Calculated properties

SnGe$_{2}$Sb$_{2}$Te$_{6}$ (Cm), Cu-on-Ge substitution (Cu$_\text{Ge}$) (site 1 of 2), 1 in 6 by DFT (LDA) → DOS near E$_{F}$ (about ±0.4 eV) 0.190 states/eV per atom
Co$_{2}$Ta$_{4}$N (Fd-3m), neutral interstitial C atom (C$_\text{i}$), 28-atom cell by DFT-PBE → DOS near E$_{F}$ (about ±0.4 eV) 0.881 states/eV per atom, spin polarization near the Fermi level -4.61 %, net spin magnetisation per cell 3.758 μB, largest local magnetic moment (spin contribution) 0.653 μB